With LAK, we obtain for In2MnSnTe4 [I-42m] a net spin moment of 0.0 Bohr magnetons per atom.

Calculations on hafnium nickel stannide (HfNiSn) [F-43m] (with the lattice vectors of HfPdSn) with LDA yield a net spin moment of 0.0 Bohr magnetons per atom.

Calculations on CrNbF6 [I4/mmm] (+4.5% biaxial strain in the (001) plane, other dimensions held) with r²SCAN yield a net spin moment of 0.4 Bohr magnetons per atom.

Calculations on CoRu3Si4 [Pm] (+1.5% uniaxial strain along [100]) with PBE yield a net spin moment of 0.1 Bohr magnetons per atom.

With PBEsol, we obtain for MnTe [I-4m2] (at 1.5 GPa) a net spin moment of 0.0 Bohr magnetons per atom.

Calculations on K2La2V3O10 [I4/mmm] with r²SCAN yield a net spin moment of 0.2 Bohr magnetons per atom.

With PBE, we obtain for Ba2VTaO6 [P4/mmm] a net spin moment of 0.2 Bohr magnetons per atom.

Calculations on LaMnZn2 [P4/mmm] with PBE yield a net spin moment of 0.8 Bohr magnetons per atom.

Calculations on Ni3Ru [R-3m] with r²SCAN yield a net spin moment of 0.6 Bohr magnetons per atom.

With PBEsol, we obtain for CeTi2Sn2Sb [P4mm] a net spin moment of 0.2 Bohr magnetons per atom.

Calculations on Mn6FeNi7 [P4/mmm] (-4.5% biaxial (001) strain at constant perpendicular cell length) with PBE yield a net spin moment of 2.1 Bohr magnetons per atom.

Calculations on VTaO4 [P-4m2] with MS2 yield a net spin moment of 0.3 Bohr magnetons per atom.

With r²SCAN, we obtain for Pb2NbTiO6 [P4/mmm] (+3% uniaxial strain along [110]) a net spin moment of 0.1 Bohr magnetons per atom.

With r²SCAN, we obtain for Pd2Ni5 [C2/m] (spins ferromagnetic) a net spin moment of 0.6 Bohr magnetons per atom.

Calculations on CuIn2SnO6 [P-6m2] (biaxially strained by +0.5% in the (0001) plane) with r²SCAN yield a net spin moment of 0.1 Bohr magnetons per atom.

Calculations on LaMnPS [P4/nmm] (at 4 GPa) with PW91 yield a net spin moment of 0.4 Bohr magnetons per atom.

With PBE, we obtain for Mg10PdNi3 [P63/mmc] a net spin moment of 0.0 Bohr magnetons per atom.

With PBEsol, we obtain for Pt2NiCu3 [P-3m1] (biaxially strained by -1% in the (0001) plane) a net spin moment of 0.1 Bohr magnetons per atom.

Calculations on MnZnTe2 [Cm] (biaxially strained by +0.75% in the (010) plane) with LDA yield a net spin moment of 0.0 Bohr magnetons per atom.

Experimentally, BiFeO3 (perovskite) has a saturation moment per atom of 0.01 μB (in a saturating field, 5 K, weak ferromagnetism of canted antiferromagnet, epitaxial film, SQUID magnetometry). Calculations on BFO (BiFeO3) [R3m] (under an applied pressure of 12 GPa) with PBE+U (remark: doubtful) yield a net spin moment of 1.0 Bohr magnetons per atom.

Calculations on Fe3Co2Mn [P4/mmm] (with the lattice vectors of Fe3Co2Pt) with PBE yield a net spin moment of 2.4 Bohr magnetons per atom.

With PBE+D3(BJ), we obtain for TiPS3 [R-3] (biaxially strained by -1% in the (0001) plane) a net spin moment of 0.1 Bohr magnetons per atom.

With PBE, we obtain for manganese mononitride (MnN) [I-4m2] (biaxially strained by -1.5% in the (001) plane) a net spin moment of 0.0 Bohr magnetons per atom.

In experiments on Ni (Fm-3m), the saturation moment per atom is 0.604 μB (fcc). Calculations on nickel (Ni) with r²SCAN yield a net spin moment of 0.7 Bohr magnetons per atom.

Calculations on quadruple perovskite GdMn4Cu3O12 with PBE+U yield a net spin moment of 0.4 Bohr magnetons per atom.

With PBEsol, we obtain for Cs2CuF4 [I4/mmm] (remark: doubtful: the cells may be in different spin or electronic states, so their differences needn't come from the stated change) a net spin moment of 0.1 Bohr magnetons per atom.

With PBE, we obtain for SnVS2Se2 [P-3m1] a net spin moment of 0.2 Bohr magnetons per atom.

Calculations on MnFeNi6 [P4/mmm] with PBEsol yield a net spin moment of 1.2 Bohr magnetons per atom.

With vdW-DF, we obtain for AlVO3 [Pm-3m] a net spin moment of 0.4 Bohr magnetons per atom.

With SCAN, we obtain for CoNiB [Fmmm] (at 16 GPa) a net spin moment of 0.4 Bohr magnetons per atom.

In experiments on FeSi0.5Ge0.5 (alloy, cubic FeSi type, P213) at ambient pressure, the saturation moment per atom is 0.1 μB (polycrystal, 5 K, spontaneous moment, SQUID magnetometry). With PBE, we obtain for Fe2GeSi [P21] (under an applied pressure of 4.5 GPa) a net spin moment of 0.5 Bohr magnetons per atom.

With PBEsol, we obtain for NiAs-type iron monotelluride (-0.5% strain applied along the [0001] axis) a net spin moment of 0.7 Bohr magnetons per atom.